| Formula | Symmetry | System | Method | Density of states within about 0.4 eV of the Fermi level [states/eV per atom] |
|---|---|---|---|---|
| Sn<sub>3</sub>Nb<sub>10</sub>Ta<sub>2</sub>As | Pmmm, No. 47 | magnesium at the tin position (MgSn) (next to 10 Nb and 2 Ta), 1 in 6 | r2SCAN meta-GGA | 0.978 |